DFT results

Crystal & Symmetry & Case & Theory & Remark & Result \\
\hline
yttrium dialuminide (YAl$_2$) & P6/mmm, No. 191 & - & HSE06 & - & density of states within about 0.2 eV of the Fermi energy 0.337 states/eV per atom; average v$_F$ 6.994 10⁵ m/s \\
ZrWNb2N4 & P3m1 & - & TPSS & - & density of states within about 0.2 eV of the Fermi energy 0.410 states/eV per atom \\
Mn$_2$CoIn intermetallic & F$\bar{4}$3m, No. 216 & - & LDA & not the ground state & density of states within about 0.2 eV of the Fermi energy 0.861 states/eV per atom; average v$_F$ 2.705 10⁵ m/s; spin polarization near E$_F$ -37.31 %; maximum site-projected spin moment 3.298 μB \\
NbIr$_2$Cu intermetallic & P4/mmm, No. 123 & - & MGGAC & - & density of states within about 0.2 eV of the Fermi energy 0.235 states/eV per atom; average v$_F$ 5.660 10⁵ m/s \\
ZrRh$_2$Cu intermetallic & Fm$\bar{3}$m, No. 225 & - & PBEsol & - & density of states within about 0.2 eV of the Fermi energy 0.913 states/eV per atom; average v$_F$ 2.579 10⁵ m/s; Hill shear modulus 45.45 GPa; Young's modulus E in the Hill approximation 126.7 GPa; C$_{11}$ 218.9 GPa; C$_{12}$ 187.3 GPa \\
TiMoCAs & P$\bar{6}$m2, No. 187 & - & r2SCAN & - & density of states within about 0.2 eV of the Fermi energy 0.385 states/eV per atom \\
tantalum hafnium molybdenum phosphide (Ta$_2$HfMoP$_4$) & P3m1, No. 156 & - & HSE06 & - & density of states within about 0.2 eV of the Fermi energy 0.192 states/eV per atom \\
titanium zinc carbide (Ti$_3$ZnC) & Pm$\bar{3}$m, No. 221 & - & LDA & - & density of states within about 0.2 eV of the Fermi energy 0.641 states/eV per atom \\
TiSi2 & P6422 & - & PBEsol & - & density of states within about 0.2 eV of the Fermi energy 0.398 states/eV per atom \\
Pd4Au & C2/m & - & PBEsol & doubtful: it relaxed to a cell whose proportions differ from the given one's by over 8% & density of states within about 0.2 eV of the Fermi energy 1.709 states/eV per atom; Hill shear modulus 49.27 GPa; Young's modulus E in the Hill approximation 136.5 GPa; isotropic Poisson ratio (VRH) 0.385; polycrystalline longitudinal elastic wave velocity v$_l$ 4.382 km/s; v$_t$ (polycrystal) 1.893 km/s \\
hafnium tungsten titanium carbide (HfWTi$_2$C$_4$) & R3m, No. 160 & - & r2SCAN & - & density of states within about 0.2 eV of the Fermi energy 0.230 states/eV per atom \\
Ba$_2$Zn$_2$SiSn & P$\bar{6}$m2, No. 187 & - & LDA & - & density of states within about 0.2 eV of the Fermi energy 0.352 states/eV per atom \\
barium copper arsenide (BaCu$_4$As$_2$) & Cmmm, No. 65 & biaxial ε$_∥$ = +1.2%, (100) plane & HSE12s+SOC & - & density of states within about 0.2 eV of the Fermi energy 0.274 states/eV per atom; avg. in-plane stress (+ = tension) 1.500 GPa \\
LuPd2Sn & Fm-3m & - & HSE06 & - & density of states within about 0.2 eV of the Fermi energy 0.347 states/eV per atom; average v$_F$ 7.349 10⁵ m/s \\
copper aluminum tin oxide (CuAlSn$_2$O$_6$) & R3, No. 146 & under 8 GPa pressure & LAK & - & density of states within about 0.2 eV of the Fermi energy 0.569 states/eV per atom \\
RhPt$_2$Sn intermetallic & P4/mmm, No. 123 & -2.4% axial strain in the [110] direction & r2SCAN & - & density of states within about 0.2 eV of the Fermi energy 0.648 states/eV per atom; average v$_F$ 3.080 10⁵ m/s; elastic strain energy 8.885 meV atom⁻¹; σ$_{uniaxial}$ (tensile > 0) -7.718 GPa \\
V$_3$Mo$_3$Sn$_2$ intermetallic & R32, No. 155 & cell parameters taken from V$_3$Mo$_3$Ge$_2$ & HSEsol & - & density of states within about 0.2 eV of the Fermi energy 0.292 states/eV per atom \\
Mn2PdGe & P4/mmm & - & HSE06 & - & density of states within about 0.2 eV of the Fermi energy 0.301 states/eV per atom; spin polarization near E$_F$ -3.97 %; maximum site-projected spin moment 4.342 μB \\
Pt3PdSi2 & C222 & - & AM05 & - & density of states within about 0.2 eV of the Fermi energy 0.304 states/eV per atom \\
Ta2NbRu & P4/mmm & -0.75% biaxial strain in the (100) plane & r2SCAN & - & density of states within about 0.2 eV of the Fermi energy 0.474 states/eV per atom; average v$_F$ 5.738 10⁵ m/s; elastic strain energy 2.044 meV atom⁻¹; avg. in-plane stress (+ = tension) -2.578 GPa \\
SrAg5 & F-43m & at 1.5 GPa & OFR2 & - & density of states within about 0.2 eV of the Fermi energy 0.500 states/eV per atom \\
Cu2InN & R-3m & - & r²SCAN+SOC & - & density of states within about 0.2 eV of the Fermi energy 0.497 states/eV per atom; average v$_F$ 5.740 10⁵ m/s \\
L21 ScPt$_2$In & - & - & TM & - & density of states within about 0.2 eV of the Fermi energy 0.442 states/eV per atom; average v$_F$ 7.434 10⁵ m/s \\
Ni$_3$Zn$_3$Al intermetallic & R$\bar{3}$m, No. 166 & - & PBEsol & doubtful & density of states within about 0.2 eV of the Fermi energy 0.349 states/eV per atom \\